## H interstitial in 1:3:2 (In:Ga:Zn) amorphous In-Ga-Zn oxide, charge state -1, H bonded to Ga (1.53 Å) and In (2.12 Å), closest O 2.16 Å away from H
r²SCAN results
remark: a learned potential made the glass; this method's wavenumbers just missed their lab check
frequency of the highest harmonic H mode: 2102 cm⁻¹
H Bader charge: -0.40 e

## oxygen vacancy in amorphous indium–gallium–zinc oxide (In:Ga:Zn atomic ratio 4:1:1), number of atoms: 174, sample index: 7, Fermi level: CBM, reference: ½O2
HSE06 results
remark: a learned potential made the glass; not checked against measurements; corrected for the glass's own relaxation
ΔE_f of the most stable configuration among the sites, q = 0: 2.44 eV

## gaseous CF3O, name: trifluoromethoxy radical
B2GP-PLYP-D3(BJ)//ωB97X-D3(BJ) results
adiabatic electron affinity: 4.50 eV

## V_O in amorphous In-Zn-O (In:Zn = 1:2 at. ratio), Fermi level at the conduction band edge, relative to ½O2
HSE06 (relaxed in HSE06) results
remark: a learned potential made the glass; not checked against measurements; some of its traps are shallow in r2SCAN, and may ionise in a larger cell
standard deviation of the formation energy over sites, charge state 0: 0.33 eV

## wurtzite ZnO with Mg on 16.7% of the cation sites, (0001) film at -2% biaxial strain, one quasi-random Zn40Mg8O48 cell, uniform polarization reversal through the layered hexagonal structure
r²SCAN+rVV10 results
remark: not checked against measurements
barrier height for polarization switching: 343.1 meV per formula unit
energy difference between the reversed and initial states at fixed dopant positions: -0.1 meV per formula unit

## Si-I, Sn_Si–Si_i center, charge +1, spin 1/2, about Cs symmetry, nucleus: Si with 3 Si at 2.33 to 2.34 Å and 1 Sn at 2.53 Å, 4.7 Å from the atom with the most spin
HSE06 results
remark: this charge is never the stable one; the isotropic part lacks core polarization
²⁹Si A-tensor principal component of least magnitude: -31.3 MHz
²⁹Si A-tensor principal component of second-largest magnitude: -31.3 MHz
²⁹Si HF tensor principal value A_ii (largest in magnitude): -36.8 MHz

## amorphous phase of SiO2, reaction Si-O + HCl → Si-Cl + H-O of one molecule with one Si-O bond, single site chosen for a low-energy product: bond length 1.63 Å, Si under attack with 4 O neighbors, departing O with 2 Si neighbors and a bond angle of 143°
rev-vdW-DF2 on r²SCAN+rVV10 geometries results
remark: not checked against measurements; a learned potential made the glass
pre-reaction complex (PRC) formation energy from the free gas molecule and the empty glass host: -0.42 eV

## P2(ads) → 2 P(ads) on Ir(111)
r²SCAN+rVV10//rev-vdW-DF2 results
remark: the same calculation in rev-vdW-DF2 missed its lab check
activation energy from the adsorbed reactant: 0.06 eV

## Al2O3 on InGaZn4O7 (both amorphous), added C atom (bonded to 1 O at 1.18 Å and 2 Zn at 2.15 to 2.21 Å; 2.2 Å into the amorphous InGaZn4O7 from the interface) at C on O's site with added H (charge +4; spin moment 1 μB; 1.6 Å into the amorphous InGaZn4O7 from the interface) in a stack
HSE06 results
remark: one small model of the interface; includes a wider rearrangement of the stack; a lower structure may be missing
ground-state C partial charge from intrinsic atomic orbitals: -0.25 e

## zincite (ZnO), Br_O defect
DD-RSH-CAM + a hydrogenic model with r²SCAN's band mass results
remark: the host's gap may be too wide; this method missed its lab check
ε(+/0) − E_v: 3.91 eV
E_c − ε(+/0): 0.03 eV

## (0001) surface of β-Si3N4 terminated by NH2 (6.0 nm⁻²) and NH (6.0 nm⁻²), etch step (*N)2(*NH)Zr(NH2) + HCl(g) → (*N)2(*NH)ZrCl + NH3(g) (HCl replacing NH2; Zr in place of the reacting Si atom; the site also has a dative bond to *NH), 1.50 nm² slab model
transition-state theory on r²SCAN+rVV10 results
remark: this method missed its lab check on barriers; a barrierless path may exist; a higher saddle may lie on the way; the products lie above the transition state; the saddle covers only a later part of the step; the saddle may be that of another motion
log10 rate constant for passage from the start of the path through the transition state (s⁻¹, T = 25 °C): 7.2
log10 rate constant for passage from the start of the path through the transition state (s⁻¹, T = 250 °C): 9.6
log10 rate constant for passage from the start of the path through the transition state (s⁻¹, T = 600 °C): 10.9

## rock salt AlN with Mg on 12.5% of the cation sites and Sn on 12.5% of the cation sites, stress-free, one quasi-random Al36Mg6Sn6N48 cell
r²SCAN+rVV10 results
average effective coordination number of N: 5.8
mean bond length around N: 2.066 Å

## GaAs [F-43m, #216], Zn_Ga at the Ga core of the 90° Shockley partial dislocation, Burgers vector 1/6⟨112⟩, line along ⟨110⟩, glide plane (111), core structure: glide set, with the double-period reconstruction, one defect per 16.0 Å of line
HSE06 on r²SCAN geometries results
remark: the same calculation in r2SCAN missed its lab check in Si; includes the potential of a charged line, which depends on the cell
binding energy to the dislocation (positive = attractive) for a mid-gap Fermi level, charge state +1 at the core and -1 in the bulk: 0.26 eV
dislocation binding energy of the defect with charge -1, positive if attractive: -0.03 eV

## gaseous NiF3, name: nickel trifluoride
ωB97X-D3(BJ) results
zero-point energy E_ZP: 0.150 eV

## the gas-phase reaction HfCp2Cl2 + SiH(NH2)3 → HfHCp2Cl + SiCl(NH2)3, second reactant: a molecular model of a hydride on nitride; surface modeled: silicon nitride
PW6B95-D3(BJ)//ωB97X-D3(BJ) results
remark: not checked against measurements
activation enthalpy ΔH‡ at 298 K for the singlet pathway from isolated reactants: 71.2 kJ/mol

## amorphous In-Ga-Zn oxide (In:Ga:Zn = 5:1:6), In atom (neighbours O at 2.06, 2.09, 2.15, 2.17 and 2.19 Å; nearest metal Zn at 2.98 Å; 2.52 Å from the defect) at interstitial H (charge +1; as a hydroxyl; nearest metals In at 2.5 Å, In at 2.7 Å, In at 2.7 Å, Zn at 2.8 Å and Zn at 3.0 Å)
r²SCAN results
remark: such values missed their lab check, which had only other elements; a learned potential made the glass
¹¹⁵In NQCC (C_Q): 279 MHz
asymmetry η_Q of the quadrupole coupling tensor: 0.28

## one CO molecule on free-standing graphene with a six-atom hole (one ring) whose 6 rim atoms are replaced by O, at the transition state for passing through
r²SCAN+rVV10 results
center-of-mass distance from the midplane of the sheet: 0.23 Å
lateral COM distance from the defect centre: 0.00 Å
acute angle between the line from the molecule's O to its C and the sheet's normal: 2 degrees
net molecular charge (Bader): 0.00 e
shortest distance from the molecule's O to the sheet's O: 2.83 Å
minimum distance between C of the molecule and O of the sheet: 2.94 Å

## step in which adsorbed CNC(CH3)NC and adsorbed O react to give adsorbed CNC(CH2)NC and adsorbed OH on Rh(111)
harmonic transition-state theory on rev-vdW-DF2 results
remark: this method missed its lab check on barriers
log10 of the site-normalized forward rate constant in s⁻¹ at unit coverages, 200 °C: -2.9
log10 of the site-normalized forward rate constant in s⁻¹ at unit coverages, 300 °C: -0.2
log10 of the site-normalized forward rate constant in s⁻¹ at unit coverages, 400 °C: 1.6
log10(k_rev/s⁻¹) at 300 °C, per site at unit coverages: 8.5

## AlN [P63mc], ordered alloy with B on 1 of 8 Al sites, wurtzite structure, neutral Al7BN8 cell of symmetry P3m1, in tension along [0001], other stresses relaxed
r²SCAN results
remark: on a k-mesh that may miss the band edges
calculated energy gap E_g at 0% elongation (top of the filled states to bottom of the empty states, vanishing if the solute adds free electrons or holes): 4.47 eV
calculated energy gap E_g at 1% elongation (top of the filled states to bottom of the empty states, vanishing if the solute adds free electrons or holes): 4.54 eV
calculated energy gap E_g at 2.5% elongation (top of the filled states to bottom of the empty states, vanishing if the solute adds free electrons or holes): 4.54 eV
calculated energy gap E_g at 5% elongation (top of the filled states to bottom of the empty states, vanishing if the solute adds free electrons or holes): 4.44 eV
calculated energy gap E_g at 6.2% elongation (top of the filled states to bottom of the empty states, vanishing if the solute adds free electrons or holes): 4.34 eV
calculated energy gap E_g at 7.5% elongation (top of the filled states to bottom of the empty states, vanishing if the solute adds free electrons or holes): 4.21 eV

## amorphous indium zinc oxide with an atomic In:Zn ratio of 1:1, O atom (neighbours Zn at 2.04 Å (which has 4 O), In at 2.07 Å (5 O), In at 2.14 Å (5 O), In at 2.28 Å (6 O)), defect-free, melt-quenched sample 3, broadened by 1 eV, energy scale aligned to the experimental peak of ZnO
LAK with a full core hole on r²SCAN geometries results
remark: not checked against measurements; a learned potential made the glass
O K-edge absorption cross section at the 1st of 2 peaks: 0.99 Mb
peak absorption cross section at the oxygen K edge (2nd peak out of 2): 0.80 Mb

## SrHfO3 crystallized in a perovskite lattice, (001) epilayer, +1% equibiaxial strain, Pnma, pseudocubic axes chosen so that a ≤ b
PBEsol on r²SCAN+rVV10 geometries results
remark: not checked against measurements
mean O Born charge Z* parallel to a: -2.74 e
mean oxygen dynamical effective charge along the b axis: -2.74 e
Born effective charge along c averaged over all O ions: -2.74 e

## O vacancy close to the interface of a HfO2/SiO2 gate stack on Si0.75Ge0.25(001) biaxially strained to match Si, 0.3 Å into the Si0.75Ge0.25 from interface 1, the upper (001) face of Si0.75Ge0.25 against SiO2, total charge +1, reaction: Si-H-Si → Si-Si + H on a nearby anion
HSE06 + transition-state theory with a kT/h prefactor results
remark: one path at one site in one model; not checked against measurements
base-10 logarithm of the zero-point-corrected forward rate in s⁻¹ at 125 °C: -14.4
base-10 logarithm of the zero-point-corrected forward rate in s⁻¹ at 400 °C: -3.0

## 4H-SiC, Ni_i defect, 4H phase, neutral defects at a density of 1×10^20 cm^-3
PBEsol (partly with r²SCAN force constants) + T-matrix and Boltzmann transport results
remark: the same calculation in r2SCAN missed its lab check; from a small supercell, whose images affect the defect strongly
average rate of phonon scattering by defects at 2 THz: 0.60 ns⁻¹
average rate of phonon scattering by defects at 3 THz: 5.3 ns⁻¹
average rate of phonon scattering by defects at 4 THz: 55 ns⁻¹
average rate of phonon scattering by defects at 6 THz: 130 ns⁻¹
average rate of phonon scattering by defects at 8 THz: 65 ns⁻¹
average rate of phonon scattering by defects at 12 THz: 42 ns⁻¹

## formation of B* and Me-amd* from BN(C(CH3)(NCH3))(CH3)* on the (10-15) facet of Ru, Me-amd: N,N'-dimethylacetamidinate
harmonic transition-state theory on optB88-vdW//rev-vdW-DF2 results
remark: the same calculation in rev-vdW-DF2 missed its lab check on barriers
base-10 logarithm of the forward reaction rate constant in s⁻¹ at 200 °C: 3.4
base-10 logarithm of the forward reaction rate constant in s⁻¹ at 300 °C: 5.0
base-10 logarithm of the forward reaction rate constant in s⁻¹ at 400 °C: 6.1
log10(k_rev/s⁻¹) at 300 °C, per site at unit coverages: 5.3

## a-InGaZnO4 at a low density of 5.24 g/cm³, O atom (bonded to 1 In and 2 Zn; 3.86 Å from the defect) at an O vacancy holding one H (charge +1; as H on metal; the missing O was bonded to 1 In, 1 Ga and 1 Zn; nearest metals In at 2.1 Å, Zn at 2.4 Å, Ga at 3.3 Å, In at 3.5 Å and Zn at 3.7 Å)
LAK on r²SCAN geometries results
remark: such values missed their lab check; a learned potential made the glass; includes a lasting rearrangement of the glass
¹⁷O C_Q: 2.35 MHz

## Si_Ir antisite 0.8 Å below the Si-terminated IrSi(011) surface, lattice parameters b < a < c
r²SCAN+rVV10 on rescaled rev-vdW-DF2 geometries results
remark: the same calculation in rev-vdW-DF2 missed its lab check on pure metals; metastable, as the impurity lies lower away from the site; reference state: a whole plane shifted sideways, so it may depend on the slab's size
energy change on moving the impurity to this site from an equivalent site 3.5 Å below the surface: -0.41 eV

## Si0.5Ge0.5(100)-(2×1), with one H on each dimer atom, recoil ejection of GeH from the surface, kick along the outward normal to the group GeH as a whole, which has 1 Ge-Ge and 2 Ge-Si bonds to the surface and whose Ge lies 1.46 Å below the highest atom, 1.22 nm² cell at 0 K, one trajectory after a recoil of 9.53 eV
r²SCAN molecular dynamics results
maximum attractive force on the departing GeH: 4.24 eV/Å
Δz of GeH at F_max: 1.19 Å
polar emission angle of GeH on clearing the surface: 48 °
in-plane COM kinetic energy of the outgoing GeH as it escapes the surface: 0.77 eV
KE_rot + KE_vib of GeH as it clears the surface: 0.41 eV
slab kinetic energy at the moment of GeH escape: 0.74 eV

## ferroelectric Pca2_1 Hf0.5Zr0.5O2(001) film sandwiched between N-terminated NbN(111) electrodes under short-circuit conditions, abrupt monodomain MFM stack, ordered alloy of 8 cation layers, rs-NbN strained to the ferroelectric's lattice, P with respect to cubic fluorite
TASK on r²SCAN+rVV10 geometries results
remark: the same calculation in r2SCAN+rVV10 missed its lab check; an electrode reconstructed; includes any change in the interface's bonding
change in electron Schottky barrier height on polarization reversal (P away from minus toward the electrode): -1.56 eV

## cubic InP [F-43m, #216], Al_i defect, net charge +3 e
HSE06 results
on-site IFC of Al (isotropic): 7.9 eV/Å²

## polar Pca2₁ phase of ZrO2 with 6.25 cat.% Ce, (001) film, ε_xx = ε_yy = 0%, single SQS cell (Zr30Ce2O64)
r²SCAN+rVV10 results
average volume per cation: 34.38 Å³
average polar anion displacement relative to the fluorite structure: 0.278 Å
half the trace of the in-plane stress tensor (tensile positive): 0.0 GPa

## amorphous phase of Si4O5N2, reaction Si-O + NH3 → Si-NH2 + H-O of one molecule with one Si-O bond, scission of a representative 1.61 Å bond, with 3 O and 1 N around the attacked silicon and 2 Si subtending 131° at the leaving oxygen
r²SCAN+rVV10 results
remark: this method missed its lab check on reaction energies; a learned potential made the glass; the attacked bond doesn't fully break
E(product) − E(empty glass) − E(free molecule): 1.65 eV

## the reaction AlH2(N(CH3)3)* → AlH(N(CH3)3)* + H* on Al-terminated Al3Ti(110)
harmonic transition-state theory on optB88-vdW//rev-vdW-DF2 results
remark: the same calculation in rev-vdW-DF2 missed its lab check on barriers
base-10 logarithm of the forward reaction rate constant in s⁻¹ at 200 °C: 8.8
base-10 logarithm of the forward reaction rate constant in s⁻¹ at 300 °C: 9.6
base-10 logarithm of the forward reaction rate constant in s⁻¹ at 400 °C: 10.2
log10(k_rev/s⁻¹) at 300 °C, per site at unit coverages: 11.2